vinyltrimethylsilane adsorbed on hydroxylated α-Al2O3(0001), with 15.3 bridging OH per nm², coverage 0.73 per nm², intact | HSE06-D3//r2SCAN+rVV10 (remark: not checked against measurements) | adsorption energy (negative if bound): -0.68 eV
amorphous Si3N4 with 4.3 NH2 and 4.3 NH per nm², reaction N-H* + HfI4 → N-HfI3* + HI, 1.16 nm² cell | optB88-vdW//r2SCAN+rVV10 (remark: r2SCAN+rVV10 missed its lab check on barriers; its edge-sharing tetrahedra may be unusually reactive; one patch of a glass that a learned potential made; the slab has a lower form) | ΔE‡ relative to the separated reactants: -1.32 eV
amorphous InGaZnO4 (a-InGaZnO4), In atom (neighbours O at 2.05, 2.05, 2.06, 2.18 and 2.34 Å; nearest metal Ga at 3.10 Å; 2.48 Å from the defect) at an O vacancy holding one H (charge 0; as H on metal; the missing O was bonded to 2 In and 1 Ga; nearest metals Ga at 2.1 Å, Ga at 2.3 Å, In at 2.5 Å, In at 2.7 Å and In at 3.4 Å) | r²SCAN (remark: a learned potential made the glass; it may ionize in a larger cell; this form is never the stable one in HSE06) | integrated s spin density within the atom's PAW sphere: 0.004 electrons | p-projected spin density integrated over the atomic PAW sphere: 0.002 electrons | l = 2 spin population in the atom's PAW augmentation sphere: 0.001 electrons
ZB gallium arsenide, As-site vacancy, charge 0, spin 1/2, about Cs symmetry, nucleus: As with 4 Ga at 2.44 to 2.51 Å, 5.99 Å from the atom with the most spin, mean of 2 alike | r2SCAN on HSE06 geometries (remark: this charge is never the stable one) | ⁷⁵As NQCC: -23.7 MHz | atomic spin population (Voronoi partitioning): 0.026 electrons
ferroelectric orthorhombic hafnium oxide, O self-interstitial, charge +1, spin 1/2, about C1 symmetry, nucleus: O with 3 Hf at 2.06 to 2.16 Å, 3.38 Å from the atom with the most spin | HSE (remark: this charge is never the stable one; the electron may be partly the host's own) | isotropic ¹⁷O hyperfine constant A_iso: -4.42 MHz | b(¹⁷O) in A∥ = a + 2b: -3.98 MHz | electric quadrupole interaction constant eQV_zz/h of O-17: 1.84 MHz | nuclear quadrupole coupling asymmetry η: 0.59 | atomic spin population (Voronoi partitioning): 0.022 electrons | PAW-sphere s spin population of the atom: 0.001 electrons
Mn_6 on monolayer h-BN, most stable structure that is 3D or stands on the surface | r2SCAN+rVV10 | shortest Mn-Mn bond length in the cluster: 2.51 Å | distance to the nearest surface N atom: 2.19 Å | net Bader charge of the cluster: 0.64 e | cluster net spin magnetic moment from Hirshfeld analysis: 2.3 μB | adhesion energy relative to the free cluster frozen in its supported geometry (positive = bound): 1.61 eV
hexagonal cadmium sulfide [P6_3mc], (11-20) inversion domain boundary with the IDB* structure | PBEsol on r2SCAN geometries (remark: not checked against measurements) | planar fault energy: 122 mJ/m²
amorphous In-Ga-Zn oxide (In:Ga:Zn = 5:1:3), O atom (bonded to 2 In, 1 Ga and 1 Zn at 1.93 to 2.37 Å), defect-free, quenched sample 4 | r2SCAN with semicore states (remark: such values missed their lab check; a learned potential made the glass) | C_Q (e²qQ/h) of ¹⁷O: -2.06 MHz
antipolar orthorhombic (Pbca) ZrO2 with Ce on 12.5% of the cation sites, with the dopants filling adjacent cation planes in turn, normal to the polar phase's a axis, variable-cell relaxation to zero stress, Zr28Ce4O64 supercell | GGA-PBEsol (remark: not checked against measurements) | energy difference from the polar Pca2_1 phase, E − E(Pca2_1): -6.0 meV per formula unit
O replacing one S atom in isolated 1L puckered SnS | HSE | equilibrium charge state at midgap: 0.00 e | only stable defect charge: 0.00 e
the gas-phase reaction Ti(GeH3)(NMe2)3 → Ti(NMe2)3 + GeH3 | a collision-limit estimate on r2SCAN-D4//PBE0-D3(BJ) (remark: not checked against measurements) | log10 k∞ (s⁻¹), upper bound, 200 °C: -8.7 | log10 k∞ (s⁻¹), upper bound, 300 °C: -4.0 | log10 k∞ (s⁻¹), upper bound, 400 °C: -0.7
gas-phase reaction GeF2 → GeF + F | ωB97M(2)//PBE0-D3(BJ) | bond dissociation enthalpy (BDE) at 298 K: 551.2 kJ/mol
amorphous Si4O5N2, reaction Si-N + H2O → Si-OH + H-N of one molecule with one Si-N bond, at one 1.76 Å bond picked as typical, with the attacked Si bonded to 3 O and 1 N, and the leaving N to 3 Si at angles of 111° and 119° to the bond | rev-vdW-DF2 on r2SCAN+rVV10 geometries (remark: not checked against measurements; a learned potential made the glass) | energy of the pre-reaction complex relative to the gas-phase molecule and the bare glass: -0.25 eV
Al-substituted polar orthorhombic Hf0.5Zr0.5O2 with Al on 6.25% of cation sites and 1.56% of the O sites vacant to compensate it, (111) layer under equibiaxial strain of -1%, one Hf15Zr15Al2O63 special quasi-random cell, domain-wall-free switching through Pbcm with oxygen displaced across the cation layers | GGA-PBEsol (remark: not checked against measurements) | barrier height for polarization switching: 134.3 meV per formula unit | ΔE(reversed − initial), same dopant site occupancy: 8.8 meV per formula unit | Ps = ΔP/2 along the c axis: 71.3 μC/cm²
interstitial hydrogen in amorphous gallium zinc oxide (Ga:Zn = 1:1), total charge -1, r(H–Zn)₁ = 1.57 Å, r(H–Zn)₂ = 1.99 Å, r(H···O) = 2.58 Å to the nearest O | r²SCAN (remark: a learned potential made the glass; this method's wavenumbers just missed their lab check) | largest harmonic wavenumber of the hydrogen vibrations: 1699 cm⁻¹ | QTAIM charge of H: -0.38 e
gaseous TiF2, name: titanium difluoride | B2GP-PLYP-D3(BJ)//ωB97X-D3(BJ) (remark: the singlet is spin-contaminated, so the true gap is probably about twice this) | singlet–triplet electronic energy gap (ES − ET): 0.39 eV
gas-phase reaction SnCl3(NHMe) → SnCl3 + NHMe | a collision-limit estimate on CCSD(T)//PBE0-D3(BJ) (remark: not checked against measurements) | log10 k∞ (s⁻¹), upper bound, 200 °C: -11.7 | log10 k∞ (s⁻¹), upper bound, 300 °C: -6.4 | log10 k∞ (s⁻¹), upper bound, 400 °C: -2.7
gas-phase reaction WCl5Br → WCl5 + Br | a collision-limit estimate on ωB97M-V//PBE0-D3(BJ) (remark: not checked against measurements; unsure, as CCSD(T) disagrees; spin-orbit coupling is treated only roughly) | log10 k∞ (s⁻¹), upper bound, 200 °C: 5.5 | log10 k∞ (s⁻¹), upper bound, 300 °C: 7.5 | log10 k∞ (s⁻¹), upper bound, 400 °C: 8.9
amorphous Si2N2O with 1.7 NH2, 3.4 OH and 3.4 NH per nm², reaction O-H* + MoOCl4 → O-MoOCl3* + HCl, 1.18 nm² cell | optB88-vdW//r2SCAN+rVV10 (remark: not checked against measurements; its edge-sharing tetrahedra may be unusually reactive; one patch of a glass that a learned potential made; the adsorbed by-product has given its proton to another atom; the slab has a lower form) | ΔE, separated reactants → adsorbed products: -1.25 eV | energy cost of desorbing the volatile by-product: 0.68 eV
α-quartz silica [P3_221], As dopant on an O site, total magnetic moment 0 μB for q = +1 and 1 μB for q = 0 | r²SCAN (remark: the spin is unsure; a lower state was found; such values missed their lab check) | E(q = +1, Req of q = 0) − E(q = +1, Req of q = +1): 0.89 eV | Huang–Rhys S of the final charge state +1 after a vertical transition at the geometry of charge state 0: 31 | effective phonon energy ħΩ in charge state +1, along the +1/0 configuration coordinate: 19 meV | E(q = 0, Req of q = +1) − E(q = 0, Req of q = 0): 1.09 eV | Huang–Rhys S of the final charge state 0 after a vertical transition at the geometry of charge state +1: 38 | effective phonon energy ħΩ in charge state 0, along the +1/0 configuration coordinate: 22 meV
Mo(110), with half a layer of O in threefold hollows (2×1), Si atom (in F3Si; bonded to 3 F, and to O of the surface) of reacted SiF4 (split into F3Si (on O) and F (on Mo)), coverage 0.89 per nm² | PBEsol ΔSCF on r2SCAN+rVV10 geometries (remark: not checked against measurements; other products may be lower) | Si 2p3/2 CLS relative to Si coordinated to 4 F in an isolated SiF4 molecule, with the pre-adsorption surface work function added: -2.66 eV
loss of one H atom from adsorbed CH2C to the Al/Ir-terminated IrAl(110) surface, leaving CHC* and H* | RPBE//rev-vdW-DF2 | activation energy (Ea) relative to the adsorbed reactant state: 1.13 eV
tetragonal niobium phosphide [I4_1md] | RPBE on rescaled r2SCAN geometries (remark: not checked against measurements) | bulk Sharvin conductance per unit area in the [11-1] direction at 300 K: 0.0369 ×10¹⁵ S/m²
Al on Ta's site in amorphous Cu50Ta50, mean over sites | r²SCAN (remark: not checked against measurements; a learned potential made the glass; only 2 sites gave a value) | substitution energy relative to bulk Al and bulk Ta: -0.47 eV
uncharged 180° domain wall in an SnS-type monolayer of SnSe, started on a row with an upper metal, two walls per 10 cells | r2SCAN+rVV10 (remark: not checked against measurements; the wall may be at a saddle, and functionals differ widely) | domain wall energy (negative if stripe domains are favored): 46.54 meV/Å | wall width (from the steepest gradient between rows): 8.0 Å | max. polar off-centering between DWs divided by the monodomain value: 0.98
amorphous In-Ga-Zn oxide (In:Ga:Zn = 5:1:6), O atom (bonded to 1 In and 2 Zn; to 2 In and 2 Zn without the defect; 3.02 Å from the defect) at an O vacancy holding two H (charge +2; as one H on metal and a hydroxyl; the missing O was bonded to 1 In, 1 Ga and 1 Zn; nearest metals Zn at 1.7 Å, Ga at 2.0 Å, In at 2.8 Å, Zn at 3.3 Å and Zn at 3.3 Å) | r²SCAN (remark: not checked against measurements; a learned potential made the glass; without the cell's charged background, about 0.2 eV higher per unit of positive charge; with the core hole its sign may differ) | O 1s BE shift (initial state only) vs. mean O BE of the defect-free film: 0.24 eV | change in the atom's initial-state O 1s binding energy on introducing the defect: 0.06 eV
C2H4* → CH2CH* + H* on Ir(111) precovered with 3.9 CH3C/nm², slab area 1.03 × 10⁻¹⁴ cm² per cell | harmonic transition-state theory on r2SCAN+rVV10//rev-vdW-DF2 (remark: the same calculation in rev-vdW-DF2 missed its lab check on clean surfaces' barriers) | log10 of the rate constant of the forward reaction in s⁻¹ at 200 °C: 9.5 | log10 of the rate constant of the forward reaction in s⁻¹ at 300 °C: 10.0 | log10 of the rate constant of the forward reaction in s⁻¹ at 400 °C: 10.4 | common logarithm of the rate constant of the back reaction in s⁻¹ per site, at 300 °C and unit coverages: 7.6
aqueous conversion of [Cu(C2H6O2)(H2O)5]²⁺ (octahedral, doublet, ligand bound by 1 alcohol OH, protonated at alcohol O and coordinated alcohol O) to [Cu(C2H6O2)(H2O)4]²⁺ (square pyramidal, doublet, ligand bound by 1 alcohol OH, protonated at alcohol O and coordinated alcohol O), balanced by liquid water; ligand, in any protonation state: ethylene glycol | LC-ωPBE-D3(BJ)/SMD//B3LYP-D4 with no outer waters (remark: not checked against measurements) | ΔG° at 25 °C: 6.9 kJ/mol
bare Rh(111), Co atom (bonded to 7 C, and to Rh of the surface) of intact adsorbed CoCp(CO)2, coverage 1.01 per nm² | PBEsol ΔSCF on r2SCAN+rVV10 geometries (remark: not checked against measurements; at best metastable, as a reacted form is lower; less sure for a transition metal in a compound) | core-level Co 2p3/2 binding-energy shift (relative to Co bonded to 7 C in gaseous CoCp(CO)2, after adding the adsorbate-free surface's work function): -2.33 eV
gaseous Al(nBu)Cl2, name: butyldichloroaluminium | PBE0-D3(BJ)//ωB97X-D3(BJ) | vertical IE: 9.92 eV | first adiabatic ionization energy: 8.97 eV
a single Ir adatom on Si(111), with one Cl on each top Si atom | HSE06+D3(BJ)//r2SCAN+rVV10 (remark: the same calculation in r2SCAN+rVV10 missed its lab check on metal adatoms; it lies within the top layers, so is no ordinary adatom; may depend on the cell and k-mesh) | adatom binding energy relative to the free atom (negative = bound): -5.409 eV
amorphous mixed oxide of indium, gallium and zinc in the atomic proportions 4:1:1, Zn atom (bonded to 4 O; 3.07 Å from the defect) at an O vacancy holding one H (charge -1; as H on metal; the missing O was bonded to 3 In and 1 Zn; nearest metals Ga at 1.7 Å, In at 1.7 Å, In at 2.5 Å, In at 2.9 Å and Zn at 3.2 Å) | r²SCAN (remark: not checked against measurements; a learned potential made the glass; metals trap two of the electrons, and in HSE06 such forms are almost never as stable as charge +1; without the cell's charged background, about 0.2 eV higher per unit of positive charge; with the core hole its sign may differ) | Zn 1s BE shift (initial state only) vs. mean Zn BE of the defect-free film: -0.10 eV | change in the atom's initial-state Zn 1s binding energy on introducing the defect: -0.04 eV